{"formula": "CsCuThSe3", "sg": "No. 63", "xc": "DD-r2SCANH with spin-orbit coupling", "computed bandgap energy [eV]": 3.05}